{"compound": "clean (111) surface of silicon in its 2×2 adatom reconstruction", "system": "reaction Si(SiH3)4(g) → Si(SiH3)3* + SiH3* (dissociative adsorption; Si(SiH3)3 goes to the Si adatom and SiH3 to the Si rest atom) at an adatom and the nearest rest atom (bare Si and bare Si), in-plane supercell area 1.54 nm²", "method": "rev-vdW-DF2//r²SCAN+rVV10", "remark": "not checked against measurements", "adsorption energy of the reactant before it reacts (negative values mean binding) [eV]": -0.64, "energy change on going from the separated reactants to the product [eV]": -2.26}
{"compound": "β-Si₃N₄(0001) facet functionalized with F at 6.0/nm² and NH at 6.0/nm²", "system": "ligand transfer F* + SOCl2 → Cl* + SOFCl, which hands Cl to a top Si atom (originally bonded to 3 N and 1 F), 1.50 nm² slab cell", "method": "rev-vdW-DF2//r²SCAN+rVV10", "remark": "not checked against measurements", "ΔE_ads before reaction (negative if bound) [eV]": -0.38, "energy change of reaction, separated reactants to products after desorption [eV]": 0.60, "energy change from the separated reactants to the products as adsorbed, desorption not included [eV]": 0.38, "energy change on desorption of the gaseous product [eV]": 0.22}